O-covered Mo(110) (0.50 ML, threefold sites, 2×1), O atom (in C5MoO5; bonded to C; 3.4 Å above the adsorbate-free surface's top heavy atom) of reacted Mo(CO)6 (split into C5MoO5 (on Mo and O) and CO (on Mo)), surface concentration Γ = 0.89 nm⁻² by r²SCAN+rVV10 (remark: other products may be lower) → internuclear distance of the oxygen-carbon bond 1.14 Å
GaMe3 adsorbed on a free monolayer of MoS2, with one top S in 16 missing, coverage 0.72 per nm², intact by ωB97M-V//r²SCAN+rVV10 (remark: not checked against measurements) → adsorption energy E_ads (negative = exothermic) -0.66 eV
AlN(10-10) fully covered with Al-NH₂ and N-H groups (one NH₂ per top Al, one H per top N), surface N atom (bonded to 3 H and Al; donating an H bond to F, donating an H bond to N; 0.1 Å above the adsorbate-free surface's top heavy atom) beside reacted HF (split into F (with no bond to the surface) and H (on N)), surface concentration Γ = 1.08 nm⁻² by r²SCAN ΔSCF on r²SCAN+rVV10 geometries (remark: its lab check passed, but had no case like this; other products may be lower) → N 1s core ionization energy (relative to the vacuum level of the surface with no adsorbate, calibrated using one experimental peak) 403.85 eV, binding energy offset of the nitrogen 1s photoemission peak from the substrate's own peak 2.99 eV, N 1s XPS shift due to initial-state effects, measured from the substrate's own peak 1.56 eV, final-state term of ΔE_B(N 1s) relative to the substrate peak 1.43 eV
(101) surface of α-cristobalite SiO₂ with a single-silanol density of 4.9 nm⁻², surface O atom (bonded to Si, and to Mo of the adsorbate; 0.5 Å below the adsorbate-free surface's top heavy atom) beside the adsorbed product of the step O-Mo(NtBu)2(NMe2)* + NH3 → O-Mo(NtBu)2(NH2)* + HNMe2 (earlier: Mo(NtBu)2(NMe2)2 binds at O-H and loses NMe2 as HNMe2), surface concentration Γ = 0.61 nm⁻² by PBEsol ΔSCF on r²SCAN+rVV10 geometries (remark: its lab check passed, but had no case like this; the product may have lower forms) → O 1s core ionization energy (relative to the vacuum level of the surface with no adsorbate, calibrated using one experimental peak) 536.78 eV, binding energy offset of the oxygen 1s photoemission peak from the substrate's own peak -1.17 eV
the gas-phase dissociative electron attachment e⁻ + ZrCl4(C2H4) → ZrCl3(C2H4)⁻ + Cl by PBE0-D3(BJ)//ωB97X-D3(BJ) (remark: not checked against measurements) → thermochemical threshold at 0 K 1.48 eV
cubic copper (Fm-3m), substitutional Cl by DFT (PBEsol) (remark: not checked against measurements) → defect formation energy relative to the lowest-energy Cl site 0.00 eV
amorphous Ga-Zn oxide (Ga:Zn = 5:1), Ga atom (neighbours O at 1.82, 1.87 and 1.89 Å; nearest metal Ga at 2.83 Å; 1.71 Å from the defect) with the most spin in its sphere at an O vacancy (charge +1; the missing O was bonded to 3 Ga and 1 Zn; nearest metals Ga at 1.7 Å, Ga at 2.1 Å, Ga at 2.1 Å, Zn at 2.7 Å and Ga at 3.5 Å) by LAK on r²SCAN geometries (remark: not checked against measurements; a learned potential made the glass; the isotropic part lacks core polarization; this form is never the stable one in HSE06) → isotropic hyperfine parameter for ⁶⁹Ga 1590 MHz, ⁶⁹Ga hyperfine tensor principal component with the smallest absolute value 1517 MHz, principal ⁶⁹Ga hyperfine coupling constant of intermediate magnitude 1519 MHz, gallium-69 principal hyperfine parameter A of largest magnitude 1734 MHz
hexagonal zinc oxide (P6₃mc), threading mixed (a+c) dislocation, b = 1/3⟨11-23⟩, line direction [0001], slip plane (1-100), lowest-energy core found, dislocation dipole with 17 Å core separation by dielectric-dependent r²SCAN hybrid on r²SCAN geometries (remark: the same calculation in HSE06 missed its lab check) → highest occupied level relative to the bulk VBM, over both cores (bulk band gap 3.36 eV) 0.13 eV, lowest unoccupied level relative to the bulk VBM (over both cores, bulk band gap 3.36 eV) 3.27 eV
orthorhombic AlLu₂Si₂ (Immm), structure optimized with r2SCAN, axes chosen so that c > b > a by hybrid DFT (HSE06) → ⟨v_F⟩ 6.87 ×10⁵ m/s
SiCl2 adsorbed on Ir(111) by detailed balance with unit sticking on r²SCAN+rVV10//rev-vdW-DF2 (remark: the same calculation in rev-vdW-DF2 missed its lab check on binding energies) → log10(k_d/s⁻¹) for desorption at 200 °C -26.4, log10(k_d/s⁻¹) for desorption at 300 °C -18.8, log10(k_d/s⁻¹) for desorption at 400 °C -13.5
In-Ga-O in the amorphous phase (In:Ga at. ratio 3:1), In atom (bonded to 6 O; 3.49 Å from the defect) at interstitial H (charge -1; as H on metal; nearest metals In at 1.8 Å, In at 1.9 Å, Ga at 2.8 Å, Ga at 3.2 Å and In at 3.5 Å) by DFT (r2SCAN) (remark: not checked against measurements; a learned potential made the glass; usually not the lowest form at this charge; without the cell's charged background, about 0.2 eV higher per unit of positive charge; with the core hole its sign may differ) → initial-state In 1s core-level binding energy shift relative to the In average in the defect-free film 0.01 eV, initial-state In 1s core-level shift (CLS) from the same atom's binding energy in the pristine structure -0.05 eV
aqueous cleavage of the Hf-N bond of Hf(NH2)3-NHHf(NH2)3 (a cluster model of a nitrogen-rich nitride of Hf) by H2O2 (keeping its O-O bond), 3 added explicit waters, c(etchant) = 1 mol/L, via initial addition of the new group to the metal by ωB97M-V/SMD//B3LYP-D4 (remark: this method missed its lab check; in ωB97M-V/SMD it lies below a neighboring minimum, so is no barrier from that side; includes the metal's uptake of water; the metal may hold too few waters; forms with a further bridge, which can be much lower, were left out) → relative Gibbs energy of TS3 (Hf-N scission, 25 °C, separated reactants = 0) -438.4 kJ mol⁻¹
interstitial Bi in amorphous SiO₂, q = +3 e, Fermi level in mid-gap, arithmetic mean over the global-minimum sites of the cells by DD-PBE0 on r²SCAN geometries (remark: not checked against measurements; a learned potential made the glass) → solution energy relative to a free Bi atom 3.49 eV
monoclinic HfO2(010) between TiN(001) electrodes with 3.7 more O per nm², Ti atom (bonded to 5 N at 1.94 to 2.15 Å; 2.3 Å from the defect's centre; in the electrode's outer plane) at an O vacancy (2.0 Å into the monoclinic HfO2(010) from the electrode's outer plane) in a stack by PBEsol ΔSCF on r²SCAN geometries (remark: atoms' shifts narrowly missed their lab check; one small model of the interface; a lower structure may be missing) → Ti 2p3/2 BE (vs. E_F, calibrated to one measured line) 455.51 eV, Ti 2p XPS chemical shift from the mean line of the electrode interior in the defect-free stack 0.08 eV, titanium 2p chemical shift excluding final-state screening, referred to the average photoemission line inside the electrode when the defect is not present 0.02 eV, screening contribution to the Ti 2p binding-energy shift, referenced to the average inside the electrode of the defect-free stack 0.06 eV
the gas-phase ion-pair formation e⁻ + Si2HCl5 → SiCl3SiHCl⁺ (rearranged) + Cl⁻ + e⁻, parent molecule: pentachlorodisilane by PBE0-D3(BJ)//ωB97X-D3(BJ) (remark: not checked against measurements) → thermochemical threshold at 0 K 8.54 eV
cubic boron nitride (F-43m), N self-interstitial, charge +1, spin 1, about D2d symmetry, nucleus: N with 1 N at 1.24 Å and 2 B at 1.49 Å, part of the defect and with the most spin, mean of 2 alike by hybrid DFT (HSE06) → isotropic hyperfine parameter A_iso of ¹⁴N 13.1 MHz, ¹⁴N dipolar HFCC A_dip (A∥ = A_iso + 2A_dip) 18.7 MHz, ¹⁴N nuclear quadrupole coupling constant -1.55 MHz, η 0.56, Voronoi spin population of the atom 0.738 electrons, integrated s spin density inside the atomic PAW sphere 0.019 electrons
O vacancy near the interface of orthorhombic Hf₀.₅Zr₀.₅O₂(100) on amorphous SiO₂, interface 2, 3.0 Å deep in orthorhombic Hf₀.₅Zr₀.₅O₂, 2 bonds to Hf and 1 to Zr by TASK (remark: one site in one model; the same calculation in HSE06 missed its lab check) → ε(+2/+1) − E_VBM (orthorhombic Hf₀.₅Zr₀.₅O₂) 3.82 eV
bare W(110) surface, reaction Zr(NMe2)4 → Zr(NMe2)3* + NMe2* (Zr(NMe2)4 = tetrakis(dimethylamido)zirconium), lateral cell area: 1.13 nm² by rev-vdW-DF2//r²SCAN+rVV10 (remark: not checked against measurements) → ΔE_r for forming the adsorbed products from the non-interacting reactants -3.81 eV
polar dissociation of an isolated SF₃Cl molecule to SF₂Cl⁺ and F⁻ by electron impact by CCSD(T)//ωB97X-D3(BJ) (remark: not checked against measurements) → thermochemical threshold at 0 K 8.47 eV
(10-12) trigonal Al₃Ni₂ surface (P-3m1), outer planes as cut: AlNi/AlNi/Al/AlNi at depths of 0.0/0.5/1.3/2.0 Å, axes: 4.0 × 4.0 × 4.9 Å by rev-vdW-DF2 (remark: not checked against measurements) → WF 4.81 eV
the coincidence interface of B20 CoSi(001) with Ru(0001), matched at 5:15 surface cells, rotated by 11.6°, Ru strained by 2.5% and -1.4% by DFT (r2SCAN) (remark: this method missed its lab check; an idealized interface; the interface was relaxed in a higher electronic state; its electronic or magnetic state is unsure) → interfacial work of adhesion 3.57 J/m2
rutile titanium dioxide (P4₂/mnm), missing Ti atom, q = -1, S = 1/2, approximately C1 symmetry by DD-PBE0 on HSE06 geometries (remark: this charge is never the stable one; the state is in doubt) → net spin magnetization summed over all O sites 1.00 electrons, net spin magnetization summed over all Ti sites 0.00 electrons
hexagonal SrZn₅ (P6/mmm), r2SCAN-relaxed structure by DFT (r2SCAN) → specific Sharvin conductance, (0001) plane 0.588 ×10¹⁵ S/m², specific Sharvin conductance, (10-10) plane 0.536 ×10¹⁵ S/m², specific Sharvin conductance, (11-20) plane 0.563 ×10¹⁵ S/m², specific Sharvin conductance, (10-11) plane 0.643 ×10¹⁵ S/m²
isolated Na atom on defective free-standing ML 1H-WS₂ (one V_S, upper S sublayer), transition-state structure for through-plane migration across the sheet by r²SCAN+rVV10 → out-of-plane position relative to the sheet centre plane -0.57 Å, Bader charge on the Na atom 0.75 e, Hirshfeld moment on Na 0.02 μB, spin moment of the whole cell (N↑ − N↓) 1 μB, shortest Na-S distance 2.34 Å, shortest Na-W distance 2.41 Å
silicon, In–C complex (In_{Si}–Cᵢ), charge 0, spin 1/2, about Cs symmetry, nucleus: Si with 4 Si at 2.33 to 2.36 Å, 3.16 Å from the atom with the most spin, mean of 2 alike by hybrid DFT (HSE06) (remark: sensitive to the k-mesh; rough, as it's sensitive to the k-mesh; the isotropic part lacks core polarization) → ²⁹Si HFC A_xx (principal value of smallest magnitude) -29.3 MHz, middle principal silicon-29 HFC value by magnitude -30.3 MHz, ²⁹Si A-tensor eigenvalue of greatest magnitude -44.2 MHz
gaseous SiCl2(SMe)⁻, singlet, anion of: dichloro(methanethiolato)silicon by ωB97X-D3(BJ) → energy of zero-point vibrations 1.155 eV, lowest harmonic frequency 73 1/cm, largest harmonic wavenumber 3161 1/cm
hydroxylated MgO(111), with 13.1 bridging OH per nm², O atom (in C2F3O2; bonded to C; accepting 2 H bonds from O) of the adsorbed product of the step OH* + CF3COOH → O2CCF3* + H2O, coverage 1.09 per nm² by PBEsol ΔSCF on r²SCAN+rVV10 geometries (remark: its lab check passed, but had no case like this; the product may have lower forms; less sure, as electrons probably drifted into a level that the hole pulls down) → O 1s core ionization energy (relative to the vacuum level of the surface with no adsorbate, calibrated using one experimental peak) 535.41 eV, binding energy offset of the oxygen 1s photoemission peak from the substrate's own peak 3.04 eV
an adlayer of SiCl on Co/Si-terminated CoSi2(110), 1.21 nm² cell by rev-vdW-DF2 → φ (coverage 9.9 nm⁻²) 5.28 eV, mean net charge per adsorbate from Bader analysis, coverage 9.9 per nm² 0.14 e
O⁺ fragment ion production via e⁻ + WOCl₂ → WCl₂ + O⁺ + 2e⁻ in the gas phase by ωB97M-V//ωB97X-D3(BJ) (remark: not checked against measurements; a ground state's spin is unsure) → thermochemical threshold at 0 K 21.36 eV
La,Ta-codoped polar orthorhombic ZrO₂ (Pca2₁) with 12.5% La and 12.5% Ta on the cation sites, at zero stress, single quasirandom Zr₂₄La₄Ta₄O₆₄ supercell without domain walls, tensor axes: 1 long axis, 3 along P (P = 0 in fluorite) by DFT (PBEsol) (remark: not checked against measurements; the polar phase is strongly distorted) → C11 195 GPa, C22 330 GPa, C33 306 GPa, C23 118 GPa, C13 58 GPa, C12 84 GPa
charge-compensated Sr-doped tetragonal ZrO₂ (P42/nmc) with Sr on 3.12% of cation sites and vacancies on 1.56% of O sites, lattice-matched to the polar phase's (001) plane under -3% biaxial strain, own minimum-energy orientation, cation disorder from a single Zr₃₁SrO₆₃ SQS by DFT (PBEsol) (remark: not checked against measurements) → ⟨ε_∞⟩ 5.51
Si₃₀C₁₀O₅₅H₃₀ model of organosilicate glass (SiCOH) with a methyl-to-silicon ratio of 1:3, one HCl molecule, guest at the transition state in a single cell's bottleneck, centred 1.31 Å from the closest atom of the undisturbed network, shortest nonbonded contact H···H = 2.37 Å by r²SCAN+rVV10 (remark: the glass is a bond-switching model; what the saddle joins is unconfirmed; a lower path may be missing; the top is approximate, as no saddle converged) → highest harmonic vibrational wavenumber of the guest in the rigid glass 2890 1/cm, harmonic vibrational frequency of the guest's 2nd highest mode with the glass atoms frozen 330 1/cm, 3rd highest guest harmonic frequency in the frozen-host approximation 180 1/cm, rigid-host harmonic frequency ω of guest mode 4 (in descending order of frequency) 160 1/cm, rigid-host harmonic frequency ω of guest mode 5 (in descending order of frequency) 90 1/cm